Within r2SCAN molecular dynamics, the recoil ejection of I from the surface of Si(111) with an on-top H monolayer (one per top Si) in which I replaces H at an areal density of 7.8 nm⁻² (topmost I, bonded to 1 surface Si atom, initial velocity along the outward normal, 1.15 nm² supercell, T = 0 K) (remark: this method missed its lab check on differences between elements' cohesive energies; from the kinematics of one elastic head-on hit from behind, so not a sputtering threshold) is found to have a lowest helium ion kinetic energy that can impart the threshold recoil of 26.8 eV, a lowest neon ion kinetic energy that can impart the threshold recoil of 6.72 eV, a lowest argon ion kinetic energy that can impart the threshold recoil of 4.37 eV, a lowest krypton ion kinetic energy that can impart the threshold recoil of 3.32 eV, a lowest xenon ion kinetic energy that can impart the threshold recoil of 3.18 eV and an incident e⁻ energy at the onset of ejection by direct momentum transfer of 159 keV. The recoil ejection of Mo from the surface of clean Mo(100) surface after addition of 10.1 F/nm² (Mo pushed directly away from the surface along its normal, 9 Mo-Mo and 2 Mo-F bonds holding it, 1.43 Å beneath the uppermost atom, 0.79 nm² cell at 0 K) was studied in r2SCAN molecular dynamics (remark: this method missed its lab check on differences between elements' cohesive energies; it probably has to squeeze past another atom; from the kinematics of one elastic head-on hit from behind, so not a sputtering threshold), where its lowest helium ion kinetic energy that can impart the threshold recoil equals 60.9 eV, its lowest neon ion kinetic energy that can impart the threshold recoil equals 16.3 eV, its lowest argon ion kinetic energy that can impart the threshold recoil equals 11.3 eV, its lowest krypton ion kinetic energy that can impart the threshold recoil equals 9.40 eV, its lowest xenon ion kinetic energy that can impart the threshold recoil equals 9.59 eV and its incident e⁻ energy at the onset of ejection by direct momentum transfer equals 313 keV. The recoil ejection of Al from the surface of α-Al$_2$O$_3$(0001) covered by 15.3 bridging OH groups per nm² (aluminum at a depth of 1.76 Å from the slab's highest atom, attached through 6 Al–O bonds, recoiling perpendicularly outward, 0 K, 1.37 nm² cell) was studied in r2SCAN molecular dynamics (remark: not checked against measurements; may be off, as the trajectory didn't conserve energy well; it passes close to another atom; from the kinematics of one elastic head-on hit from behind, so not a sputtering threshold), where its lowest helium ion kinetic energy that can impart the threshold recoil equals 17.4 eV, its lowest neon ion kinetic energy that can impart the threshold recoil equals 7.99 eV, its lowest argon ion kinetic energy that can impart the threshold recoil equals 8.13 eV, its lowest krypton ion kinetic energy that can impart the threshold recoil equals 10.6 eV, its lowest xenon ion kinetic energy that can impart the threshold recoil equals 13.8 eV and its incident e⁻ energy at the onset of ejection by direct momentum transfer equals 88.6 keV.